Calculated properties

Within PBEsol, Ba6Al3GaGe2Si2 [P1] is found to have a theoretical bandgap of 0.00 eV. LaScRhSi2 [I-4m2] was studied in TASK, where its theoretical bandgap equals 0.00 eV.